Simulation summary

- the aqueous cleavage of the Si-Si bond of SiH3-SiH3 (a cluster model of silicon) by HCl, 3 further explicit waters, etchant at 1 mol/L, its parts already together, direct path with no adduct: r²SCAN-D4/SMD//B3LYP-D4 (remark: this method missed its lab check) Gibbs energy barrier at 25 °C (largest rise from the reactants or any minimum reached first) 135.8 kJ/mol, log10 of the Eyring rate per bond in s⁻¹ (25 °C, 1 mol/L of preassociated etchant) -11.0
- hydrolysis of the Si–O bond in the SiO2 cluster model Si(OSiH3)2(OH)-OSiH3 by H2O in aqueous solution, 3 further explicit waters, in pure water, associative path: ωB97M-V/C-PCM//B3LYP-D4 (remark: this method missed its lab check) Gibbs energy barrier at 25 °C (largest rise from the reactants or any minimum reached first) 89.0 kJ/mol, log10 of the Eyring rate per bond in s⁻¹ (25 °C, in pure water) -2.8
- hydrolytic Si–N scission mediated by aqueous H3PO4 in a Si(NH2)2F-N(SiH3)2 cluster representing silicon nitride, 3 further explicit waters, etchant at 1 mol/L, associative path: LC-ωPBE-D3(BJ)/SMD//B3LYP-D4 (remark: this method missed its lab check; ωB97M-V's Si-N barriers are far below those from measured etch rates) Gibbs energy barrier at 25 °C (largest rise from the reactants or any minimum reached first) 25.9 kJ/mol, log10 of the Eyring rate per bond in s⁻¹ (25 °C, 1 mol/L of etchant) 8.3
- the aqueous cleavage of the Si-N bond of SiF3-N(SiH3)2 (a cluster model of silicon nitride) by HF with acetic acid, 3 further explicit waters, etchant at 1 mol/L, its parts already together, an alternative to the lowest path found, associative path: ωB97M-V/C-PCM//B3LYP-D4 (remark: this method missed its lab check; ωB97M-V's Si-N barriers are far below those from measured etch rates) Gibbs energy barrier at 25 °C (largest rise from the reactants or any minimum reached first) 40.1 kJ/mol
- aqueous cleavage of the Ga-N bond of [Ga(OH)3-NH2]⁻ (a cluster model of GaN in an alkali) by F⁻, 3 further explicit waters, etchant at 1 mol/L, a path on which the metal first binds the new group: r²SCAN-D4/SMD//B3LYP-D4 (remark: this method missed its lab check; continuum solvation is poor at so high a charge; the metal has fewer neighbors than in many solids, so may react far more easily than its film; the metal may hold too few waters; ωB97M-V's barriers on metals are below measured ones) Gibbs energy barrier at 25 °C (largest rise from the reactants or any minimum reached first) 35.9 kJ/mol, log10 of the Eyring rate per bond in s⁻¹ (25 °C, 1 mol/L of etchant) 6.5
- aqueous cleavage of the Si-Si bond of Si(OH)3-SiH2CH3 (a cluster model of carbon-doped silicon) by OH⁻, 3 further explicit waters, etchant at 1 mol/L, an alternative to the lowest path found, associative path: DLPNO-CCSD(T)/CBS//B3LYP-D4 plus ωB97M-V/SMD solvation (remark: this method missed its lab check) Gibbs energy barrier at 25 °C (largest rise from the reactants or any minimum reached first) 53.5 kJ/mol
- hydrolysis of the Si–Ge bond in the SiGe cluster model Si(GeH3)2(OH)-GeH3 by H2O in aqueous solution, 3 further explicit waters, in pure water, an alternative to the lowest path found, direct path with no adduct: r²SCAN-D4/SMD//B3LYP-D4 (remark: this method missed its lab check; ωB97M-V's barriers for Ge and SiGe are far above those from measured etch rates) Gibbs energy barrier at 25 °C (largest rise from the reactants or any minimum reached first) 83.0 kJ/mol
- cleavage of the Si–O bond in Si(CH3)3-OSi(OH)3 (a model cluster for a silylated oxide or low-k dielectric) by aqueous H2F3⁻, 3 further explicit waters, etchant at 1 mol/L, direct path with no adduct: LC-ωPBE-D3(BJ)/SMD//B3LYP-D4 (remark: this method missed its lab check) Gibbs energy barrier at 25 °C (largest rise from the reactants or any minimum reached first) 87.6 kJ/mol, log10 of the Eyring rate per bond in s⁻¹ (25 °C, 1 mol/L of etchant) -2.6
- aqueous cleavage of the Si-Si bond of SiH3-SiH3 (a cluster model of silicon) by water (helped by H3PO4), 3 further explicit waters, etchant at 1 mol/L, direct path with no adduct: LC-ωPBE-D3(BJ)/SMD//B3LYP-D4 (remark: this method missed its lab check) Gibbs energy barrier at 25 °C (largest rise from the reactants or any minimum reached first) 153.6 kJ/mol, log10 of the Eyring rate per bond in s⁻¹ (25 °C, 1 mol/L of etchant) -14.1
- SiH(SiH3)2-F + H2O (aqueous Si-F cleavage assisted by HF, cluster model of halogen-etched Si), 3 further explicit waters, etchant at 1 mol/L, direct path with no adduct: DLPNO-CCSD(T)/CBS//B3LYP-D4 plus ωB97M-V/SMD solvation (remark: this method missed its lab check) Gibbs energy barrier at 25 °C (largest rise from the reactants or any minimum reached first) 85.7 kJ/mol, log10 of the Eyring rate per bond in s⁻¹ (25 °C, 1 mol/L of etchant) -2.2
- hydrolysis of the Si–C bond in the SiCN cluster model Si(NH2)3-CH2SiH3 by H2O in aqueous solution, 3 further explicit waters, in pure water, associative path: PBE0-D3(BJ)/SMD//B3LYP-D4 (remark: this method missed its lab check; probably overstates the barrier, as another protonated group would leave first) Gibbs energy barrier at 25 °C (largest rise from the reactants or any minimum reached first, even off the path) 130.5 kJ/mol, log10 of the Eyring rate per bond in s⁻¹ (25 °C, in pure water) -10.1
- the aqueous cleavage of the B-O bond of [B(OH)3-OSiH3]⁻ (a cluster model of borosilicate glass) by H3PO4, 3 further explicit waters, etchant at 1 mol/L, dissociative path: r²SCAN-D4/SMD//B3LYP-D4 (remark: this method missed its lab check) Gibbs energy barrier at 25 °C (largest rise from the reactants or any minimum reached first) 39.1 kJ/mol, log10 of the Eyring rate per bond in s⁻¹ (25 °C, 1 mol/L of etchant) 5.9
- aqueous cleavage of the Si-Si bond of SiH(OSiH3)2-SiH3 (a cluster model of silicon's native oxide) by water, 3 further explicit waters, in pure water, an alternative to the lowest path found, associative path: LC-ωPBE-D3(BJ)/SMD//B3LYP-D4 (remark: this method missed its lab check) Gibbs energy barrier at 25 °C (largest rise from the reactants or any minimum reached first) 113.4 kJ/mol
- oxidation of the Si–C bond in low-k OSG (modeled as a Si(OSiH3)3-CH3 cluster) by H2O2 in water, 3 further explicit waters, etchant at 1 mol/L, multistep oxidation: ωB97M-V/C-PCM//B3LYP-D4 (remark: this method missed its lab check; probably too high, as this functional overestimates saddles with a long O-O bond) Gibbs energy barrier at 25 °C (largest rise from the reactants or any minimum reached first) 179.5 kJ/mol, log10 of the Eyring rate per bond in s⁻¹ (25 °C, 1 mol/L of etchant) -18.7
- the aqueous oxidation of the Si-H bond of Si(GeH3)(SiH3)(OH)-H (a cluster model of SiGe) by H2O2, 3 further explicit waters, etchant at 1 mol/L, an alternative to the lowest path found, multistep oxidation: ωB97M-V/C-PCM//B3LYP-D4 (remark: this method missed its lab check) Gibbs energy barrier at 25 °C (largest rise from the reactants or any minimum reached first) 135.1 kJ/mol
- aqueous cleavage of the Si-N bond of Si(SiH3)(NH2)2-NHSiH3 (a cluster model of silicon-rich nitride) by OH⁻, 3 further explicit waters, etchant at 1 mol/L, associative path: ωB97M-V/C-PCM//B3LYP-D4 (remark: this method missed its lab check; ωB97M-V's Si-N barriers are far below those from measured etch rates) Gibbs energy barrier at 25 °C (largest rise from the reactants or any minimum reached first) 55.2 kJ/mol, log10 of the Eyring rate per bond in s⁻¹ (25 °C, 1 mol/L of etchant) 3.1
- Zr-O bond breaking by H3PO4(aq) in ZrO2 modeled as a ZrF3-OZr(OH)3 cluster, 3 further explicit waters, etchant at 1 mol/L, an alternative to the lowest path found, a path on which the metal first binds the new group: ωB97M-V/SMD//B3LYP-D4 (remark: this method missed its lab check; the metal has fewer neighbors than in many solids, so may react far more easily than its film; the metal may hold too few waters; ωB97M-V's barriers on metals are below measured ones; forms with a further bridge, which can be much lower, were left out) Gibbs energy barrier at 25 °C (largest rise from the reactants or any minimum reached first) 67.1 kJ/mol
- the aqueous cleavage of the Si-O bond of Si(CH3)(OH)2-OSiH3 (a cluster model of a low-k organosilicate) by HF, 3 further explicit waters, etchant at 1 mol/L, associative path: LC-ωPBE-D3(BJ)/SMD//B3LYP-D4 (remark: this method missed its lab check) Gibbs energy barrier at 25 °C (largest rise from the reactants or any minimum reached first) 76.1 kJ/mol, log10 of the Eyring rate per bond in s⁻¹ (25 °C, 1 mol/L of etchant) -0.5
- aqueous cleavage of the Si-O bond of SiH(OH)2-OSiH3 (a cluster model of hydrogen silsesquioxane) by acid hydrolysis with H3O⁺, 3 further explicit waters, etchant at 1 mol/L, associative path: ωB97M-V/C-PCM//B3LYP-D4 (remark: this method missed its lab check; probably too high, as the hydronium must stay beside the bond) Gibbs energy barrier at 25 °C (largest rise from the reactants or any minimum reached first) 82.6 kJ/mol, log10 of the Eyring rate per bond in s⁻¹ (25 °C, 1 mol/L of etchant) -1.7
- Si-O bond breaking by H3PO4(aq) in SiO2 modeled as a Si(OH)F2-OSiH3 cluster, 3 further explicit waters, etchant at 1 mol/L, associative path: DLPNO-CCSD(T)/CBS//B3LYP-D4 plus ωB97M-V/SMD solvation (remark: this method missed its lab check) Gibbs energy barrier at 25 °C (largest rise from the reactants or any minimum reached first) 58.6 kJ/mol, log10 of the Eyring rate per bond in s⁻¹ (25 °C, 1 mol/L of etchant) 2.5
- aqueous oxidation of the Si-H bond of Si(SiH3)(CH3)(OH)-H (a cluster model of silicon with carbon) by peracetic acid, 3 further explicit waters, etchant at 1 mol/L, multistep oxidation: r²SCAN-D4/SMD//B3LYP-D4 (remark: this method missed its lab check; a lower path may exist) Gibbs energy barrier at 25 °C (largest rise from the reactants or any minimum reached first) 87.7 kJ/mol, log10 of the Eyring rate per bond in s⁻¹ (25 °C, 1 mol/L of etchant) -2.6
- Si(GeH3)2(SiH3)-H + CH3CO3H reaction in water (Si-H bond oxidation, SiGe cluster model), 3 further explicit waters, etchant at 1 mol/L, one-step oxidation: ωB97M-V/SMD//B3LYP-D4 (remark: this method missed its lab check; B3LYP-D4 and ωB97M-V disagree, so the saddle may be misplaced; probably too high, as this functional overestimates saddles with a long O-O bond) Gibbs energy barrier at 25 °C (largest rise from the reactants or any minimum reached first) 140.0 kJ/mol, log10 of the Eyring rate per bond in s⁻¹ (25 °C, 1 mol/L of etchant) -11.7, log10 of the second-order Eyring rate constant per bond in L mol⁻¹ s⁻¹ (25 °C, dilute limit) -11.7
- H3PO4-aided aqueous reaction of water with the SiO2 model cluster SiF3-OSi(OH)3 that breaks the Si–O bond, 3 further explicit waters, etchant at 1 mol/L, associative path: PBE0-D3(BJ)/SMD//B3LYP-D4 (remark: this method missed its lab check) Gibbs energy barrier at 25 °C (largest rise from the reactants or any minimum reached first) 43.5 kJ/mol, log10 of the Eyring rate per bond in s⁻¹ (25 °C, 1 mol/L of etchant) 5.2
- aqueous cleavage of the Si-N bond of Si(NH2)-NH at a corner of the cage Si4(NH)6, whose other corners bear H (a cluster model of silicon nitride) by acid hydrolysis with H3O⁺, 3 further explicit waters, etchant at 1 mol/L, associative path: ωB97M-V/C-PCM//B3LYP-D4 (remark: this method missed its lab check; ωB97M-V's Si-N barriers are far below those from measured etch rates) Gibbs energy barrier at 25 °C (largest rise from the reactants or any minimum reached first) 12.6 kJ/mol, log10 of the Eyring rate per bond in s⁻¹ (25 °C, 1 mol/L of etchant) 10.6
- the aqueous cleavage of the Si-O bond of SiH2(OH)-OSiH3 (a cluster model of hydrogen silsesquioxane) by HF2⁻, 3 further explicit waters, etchant at 1 mol/L, associative path: PBE0-D3(BJ)/SMD//B3LYP-D4 (remark: this method missed its lab check) Gibbs energy barrier at 25 °C (largest rise from the reactants or any minimum reached first) 45.1 kJ/mol, log10 of the Eyring rate per bond in s⁻¹ (25 °C, 1 mol/L of etchant) 4.9
- aqueous cleavage of the Si-O bond of Si(CH3)(OH)2-OSiH3 (a cluster model of a low-k organosilicate) by HF with acetic acid, 3 further explicit waters, etchant at 1 mol/L, its parts already together, an alternative to the lowest path found, associative path: ωB97M-V/C-PCM//B3LYP-D4 (remark: this method missed its lab check) Gibbs energy barrier at 25 °C (largest rise from the reactants or any minimum reached first) 67.1 kJ/mol
- Si–Si bond cleavage by water in the Si cluster model Si(SiH3)3-SiH3 in the aqueous phase, 3 further explicit waters, in pure water, direct path with no adduct: ωB97M-V/C-PCM//B3LYP-D4 (remark: this method missed its lab check) Gibbs energy barrier at 25 °C (largest rise from the reactants or any minimum reached first) 168.0 kJ/mol, log10 of the Eyring rate per bond in s⁻¹ (25 °C, in pure water) -16.6
- hydrolytic cleavage of the Si–N bond in water, aided by H3PO4, at a Si(OH)-NH vertex of the otherwise H-capped Si4(NH)6 cage used to model silicon nitride, 3 further explicit waters, etchant at 1 mol/L, associative path: ωB97M-V/SMD//B3LYP-D4 (remark: this method missed its lab check; ωB97M-V's Si-N barriers are far below those from measured etch rates) Gibbs energy barrier at 25 °C (largest rise from the reactants or any minimum reached first) 52.3 kJ/mol, log10 of the Eyring rate per bond in s⁻¹ (25 °C, 1 mol/L of etchant) 3.6
- the aqueous cleavage of the Si-O bond of Si(OH)3-OAl(OH)3⁻ (a cluster model of a silicate of Al) by HF, 3 further explicit waters, etchant at 1 mol/L, associative path: ωB97M-V/C-PCM//B3LYP-D4 (remark: this method missed its lab check; the metal has fewer neighbors than in many solids, so may react far more easily than its film; the metal may hold too few waters; forms with a further bridge, which can be much lower, were left out) Gibbs energy barrier at 25 °C (largest rise from the reactants or any minimum reached first) 66.3 kJ/mol, log10 of the Eyring rate per bond in s⁻¹ (25 °C, 1 mol/L of etchant) 1.2
- the aqueous cleavage of the Si-N bond of SiF3-N(SiH3)2 (a cluster model of silicon nitride) by water (helped by HF), 3 further explicit waters, etchant at 1 mol/L, associative path: LC-ωPBE-D3(BJ)/SMD//B3LYP-D4 (remark: this method missed its lab check; a structure keeps a stray imaginary mode; ωB97M-V's Si-N barriers are far below those from measured etch rates) Gibbs energy barrier at 25 °C (largest rise from the reactants or any minimum reached first) 71.7 kJ/mol, log10 of the Eyring rate per bond in s⁻¹ (25 °C, 1 mol/L of etchant) 0.2
- aqueous cleavage of the Si-N bond of Si(SiH3)(NH2)2-NHSiH3 (a cluster model of silicon-rich nitride) by HF with H3O⁺, 3 further explicit waters, etchant at 1 mol/L, its parts already together, associative path: LC-ωPBE-D3(BJ)/SMD//B3LYP-D4 (remark: this method missed its lab check; probably overstates the barrier, as another protonated group would leave first; ωB97M-V's Si-N barriers are far below those from measured etch rates) Gibbs energy barrier at 25 °C (largest rise from the reactants or any minimum reached first) 30.6 kJ/mol, log10 of the Eyring rate per bond in s⁻¹ (25 °C, 1 mol/L of preassociated etchant) 7.4
- aqueous cleavage of the Ge-O bond of Ge(OH)3-OSiH3 (a cluster model of SiGe's oxide) by acetic acid, 3 further explicit waters, etchant at 1 mol/L, an alternative to the lowest path found, associative path: LC-ωPBE-D3(BJ)/SMD//B3LYP-D4 (remark: this method missed its lab check) Gibbs energy barrier at 25 °C (largest rise from the reactants or any minimum reached first) 69.4 kJ/mol